Computed values

With HSEsol, we obtain for Ca8Y7Bi8RhSe32 (C2/m) a mass density of 5.64 g/cc and an energy above the convex hull of competing phases of 59 meV per atom.
Calculations on Fe₃Co₅ intermetallic (Cmmm, No. 65) with r2SCAN with the RPA's correction yield a mean formation energy of a set of vacancies (RPA-corrected) of 1.42 eV.
Calculations on a neutral missing Tl atom (v_Tl) in TlSe-type InTlTe₂ (Tl-rich) with r2SCAN+rVV10 yield a formation energy of 1.14 eV.
Calculations on (NO2)8Pt(AsF6)7F6 (P-1) with r2SCAN+rVV10 (remark: the magnetic order is undecided) yield a maximum on-site magnetic moment of 0.39 Bohr magnetons, a μ_0M_s of 0.01 T and an energy advantage of parallel spin alignment over the best alternative arrangement of 0.0 meV per magnetic atom.